Q: What does PBE give for TaNbW2S8 (Cmm2, orthorhombic)?
A: The V/N is 19.8 A^3/atom.

Q: What does PBEsol give for the wurtzite CdTe (10-10) surface (P63mc, hexagonal) (film thickness 4.0 Å)?
A: The mean nearest-neighbor separation is 2.750 Å, the separation of the film's two opposite outermost atomic planes is 2.084 Å and the shortest interatomic distance is 2.750 Å.

Q: What does LDA give for a sheet of ZrAsBr (P3m1) (1 layer) (remark: doubtful)?
A: The EA is 3.97 eV.

Task: estimate the PBE result for ScIn3Ga4N8 (P1).
Answer: calculated energy band gap 1.08 eV

Q: What does PBE+D3(BJ) give for InGa5Te5Se (Cm, monoclinic)?
A: The hole effective mass (harmonic mean over directions) is 0.335 m_e.

Q: What does MACE-MPA-0 (machine-learned potential) give for a H_{i}^{×} center in half-Heusler LaPtBi (24-atom supercell, referenced to the pure elements)?
A: The formation energy is 0.45 eV.

Q: What does PBE give for the tetragonal WSi2 (100) surface (I4/mmm, tetragonal) (film thickness 6.5 Å)?
A: The work function φ is 4.95 eV.
When WSi2 (I4/mmm) is measured, the work function is 4.7 eV (approximate mid-value of reported values).

Task: estimate the LDA result for W3Mo3B2P2 (Amm2, orthorhombic).
Answer: density of electronic states g(E) within roughly 0.4 eV on either side of the Fermi level 0.562 states/eV per atom

Task: estimate the PBEsol result for the PtNiSi2 (010) surface (Pmc21, orthorhombic) (film thickness 5.8 Å).
Answer: surface formation energy 2.29 J/m²

Q: What does PBEsol+D3(BJ) give for Ga substituting for Si (site 2 of 3) in SiC (Imm2) (1 in 15)?
A: The calculated largest energy gap near the Fermi level is 0.262 eV and the calculated electronic gap between occupied and empty levels is 0.000 eV.
As measured, undoped SiC (α (mainly 6H), P63mc) has a band gap of 2.86 eV (298 K).

Task: estimate the PBE+D3(BJ) result for a 2D slab of Al2TeSe (R3m, rhombohedral) (2-layer stack) (remark: doubtful).
Answer: valence band maximum below the vacuum level 5.08 eV

Task: estimate the r2SCAN result for the BSbO4 (100) surface (I-4, tetragonal) (film thickness 9.6 Å).
Answer: EA 3.76 eV